* TiTe3 (P21/m), (101) surface: r2SCAN+rVV10 electron work function 4.65 eV